DFT results

With RPBE, we obtain for Au/Cu(100), single adatom at a close-packed step (remark: the same calculation in r2SCAN+rVV10 missed its lab check on barriers) an activation energy for adatom hopping on the upper terrace of 0.465 eV, a barrier to adatom hopping along the ascending step edge, on the lower terrace side of 0.248 eV, an energy barrier for an adatom at the upper step edge to hop down to the lower terrace of 0.558 eV, an Ehrlich–Schwöbel barrier via hopping (saddle-point energy at the step minus that on the terrace) of 0.126 eV, a step-descent barrier by exchange, from the upper step edge of 0.686 eV and an Ehrlich–Schwoebel barrier for exchange (step-descent saddle energy minus terrace saddle energy) of 0.254 eV.

With r2SCAN+rVV10, we obtain for a single Rh adatom at an A-type step on Rh(111) with Mn in every other edge site (remark: this method missed its lab check on barriers; the adatom is metastable, as it's lower once it enters or rearranges the surface; the added element's arrangement is assumed) an activation energy for adatom hopping on the upper terrace of 0.217 eV, a barrier to adatom hopping along the ascending step edge, on the lower terrace side of 0.825 eV, an energy barrier for an adatom at the upper step edge to hop down to the lower terrace of 0.922 eV, an Ehrlich–Schwöbel barrier via hopping (saddle-point energy at the step minus that on the terrace) of 0.746 eV, a step-descent barrier by exchange, from the upper step edge of 0.094 eV and an Ehrlich–Schwoebel barrier for exchange (step-descent saddle energy minus terrace saddle energy) of -0.082 eV.

Calculations on a single Cu adatom at an A step (with a square microfacet) of Ir(111) with RPBE (remark: the same calculation in r2SCAN+rVV10 missed its lab check on barriers) yield an activation energy for adatom hopping on the upper terrace of 0.140 eV, a barrier to adatom hopping along the ascending step edge, on the lower terrace side of 0.559 eV, an energy barrier for an adatom at the upper step edge to hop down to the lower terrace of 0.131 eV and an Ehrlich–Schwöbel barrier via hopping (saddle-point energy at the step minus that on the terrace) of -0.018 eV.

With r2SCAN+rVV10, we obtain for a single Ru adatom at a square-microfaceted A step of Ru(0001) whose edge has Sb in every third site (remark: this method missed its lab check on barriers; the adatom is metastable, as it's lower once it enters or rearranges the surface; the program warned about an electronic state; functionals disagree on its spin; the slab's magnetism may be an artefact; the added element's arrangement is assumed) an activation energy for adatom hopping on the upper terrace of 0.467 eV, an Ehrlich–Schwöbel barrier via hopping (saddle-point energy at the step minus that on the terrace) of 0.522 eV and an Ehrlich–Schwoebel barrier for exchange (step-descent saddle energy minus terrace saddle energy) of 0.124 eV.